Simulation summary

DFT (PBEsol) predicts that TiWGe2 (space group P4mm) has a V/N of 15 Å^3/atom.